Simulation summary

| compound | symmetry | functional | E_f [eV per atom] |
|---|---|---|---|
| Sb2O2ClF | P-1 | rev-vdW-DF2 | -1.55 |
| chalcopyrite lithium indium telluride | - | r2SCAN | -0.78 |
| YCa3O4 | Pm-3m | r2SCAN | -3.15 |
| CaP4 | P41212 | r²SCAN+rVV10 | -0.57 |
| Cd4Ti5C3 | R-3m | r2SCAN | -0.63 |
| GaLaN2 | Pmmn | r2SCAN | -0.99 |
| Al4As2S3 | Pca21 | r2SCAN | -0.95 |
| BaPbSe2 | I41/amd | r²SCAN+rVV10 | -1.51 |